Simulation summary

trigonal FeCu$_3$Al$_6$ (P3m1, no. 156) was studied in DFT-r2SCAN, where its G equals 83.0 GPa, its Young's modulus equals 201 GPa, its Poisson's ratio σ equals 0.21, its ρ$_{calc}$ equals 4.72 g/cc, its B equals 116 GPa and its universal anisotropy factor A$_U$ equals 0.18.